DFT results

When CHCNH(ads) → CHCN(ads) + H(ads) on Al/Cu-terminated η2-CuAl(001) in the b < c < a axis setting is calculated with rev-vdW-DF2, the nitrogen-hydrogen distance in the activated complex (bond being broken) is 1.47 Å, the rigid-slab imaginary frequency at the first-order saddle point, given as a positive number is 1219 cm-1, the net Bader charge on the adsorbate in the activated complex is -1.57 e and the zero-point energy correction to the forward activation energy is -0.19 eV.

We ran rev-vdW-DF2 on the Langmuir–Hinshelwood step N2H4* + F* → NH2NH* + HF* on the (211) surface of Ir precovered with 12.8 F per nm² (supercell area of 1.09 nm²) (remark: the layer rearranges into a higher form than its reference, and a lower one may exist) and found that its nitrogen-hydrogen distance in the activated complex (bond being broken) is 2.22 Å, its hydrogen-fluorine distance in the activated complex (bond being formed) is 0.97 Å, its rigid-slab imaginary frequency at the first-order saddle point, given as a positive number is 296 cm-1, its net Bader charge on the adsorbate in the activated complex is 0.19 e and its zero-point energy correction to the forward activation energy is -0.11 eV.

When (CH3)3CNH2* → (CH3)3CNH* + H* on Hf/N-terminated HfN(100) is calculated with rev-vdW-DF2 (remark: the barrier may be too low, as DFT didn't follow the whole path), the nitrogen-hydrogen distance in the activated complex (bond being broken) is 1.47 Å, the rigid-slab imaginary frequency at the first-order saddle point, given as a positive number is 999 cm-1, the net Bader charge on the adsorbate in the activated complex is -0.22 e and the zero-point energy correction to the forward activation energy is -0.18 eV.

We ran rev-vdW-DF2 on the reaction NHN* → N2* + H* on Rh(100) and found that its nitrogen-hydrogen distance in the activated complex (bond being broken) is 1.43 Å, its rigid-slab imaginary frequency at the first-order saddle point, given as a positive number is 1122 cm-1, its net Bader charge on the adsorbate in the activated complex is -0.61 e and its zero-point energy correction to the forward activation energy is -0.17 eV.

We ran rev-vdW-DF2 on the reaction Ta(NH2)Cp2* → TaCp2(NH)* + H* on N-terminated ε-TaN(10-11) and found that its nitrogen-hydrogen distance in the activated complex (bond being broken) is 1.49 Å, its rigid-slab imaginary frequency at the first-order saddle point, given as a positive number is 1332 cm-1, its net Bader charge on the adsorbate in the activated complex is -0.69 e and its zero-point energy correction to the forward activation energy is -0.19 eV.

We ran rev-vdW-DF2 on the reaction NH3* → NH2* + H* on Mo(110) precovered with 1.8 CH2CHCHCH2 per nm² (1.12 nm² cell) (remark: the layer has a lower arrangement that the search missed) and found that its nitrogen-hydrogen distance in the activated complex (bond being broken) is 1.31 Å, its rigid-slab imaginary frequency at the first-order saddle point, given as a positive number is 1273 cm-1, its net Bader charge on the adsorbate in the activated complex is -0.35 e and its zero-point energy correction to the forward activation energy is -0.19 eV.